[OFR2] ordered Ta0.5Nb0.5Pt7 in P4/mmm, neutral Pt vacancy defect (site 5 of 5), pure-element reservoirs, 32-atom supercell (remark: doubtful: it includes the strain energy of another functional's geometry): formation energy = 1.60 eV
[r2SCAN meta-GGA] Mg7Au in Fm-3m: lattice constant a = 8.722 Å
[r2SCAN meta-GGA] La4Ru4SnGeSi2 in I4mm: formation energy = -0.74 eV per atom
[DFT-LDA] PbF3 in Fm-3m, (0 0 1) surface plane, 13.5 Å thick (remark: doubtful: it includes the strain energy of another functional's geometry): surface energy = 0.22 J/m²
[HSE06 hybrid DFT] Mg3IrZn8 in P3m1, Ag-on-Mg substitution (next to 4 Mg and 12 Zn), 1 out of 9: substitution energy = -0.12 eV
[r2SCAN meta-GGA] Y8BTe4Se3 in R-3m, P-on-Te substitution (site 1 of 2), 1 out of 8: density of states within about 0.4 eV of the Fermi level = 0.324 states/eV per atom
[HSE06 hybrid DFT] Zr2PtSi2Ge in Pmn21, (1 0 0) surface plane, 6.0 Å thick: theoretical band gap = 0.00 eV
[r2SCAN meta-GGA] CoPt2 in I41/amd, (0 0 1) surface plane, 22.9 Å thick: spin polarisation near the Fermi level = -37.71 %, largest spin moment on one atom = 2.304 μB
[vdW-DF3-opt1] W4MoGe5Si5 in P1, Bi-on-Ge substitution (next to 2 Ge, 3 Si and 5 W), 1 out of 10 (remark: doubtful: it includes the strain energy of another functional's geometry): substitution energy = 2.97 eV
[PET-OMat-S (machine-learned potential)] Rb3TiCl6 in R-3: volume = 33.4 Å³ per atom
[DFT (PBEsol)] HfW2MoSi7As in Amm2, close dopant pair: density of states within about 0.4 eV of the Fermi level = 0.276 states/eV per atom
[r2SCAN+SOC] CrMo2C2 in C2/m: density of states within about 0.4 eV of the Fermi level = 0.524 states/eV per atom, largest spin moment on one atom = 2.309 μB, largest orbital moment on one atom, in size = 0.002 μB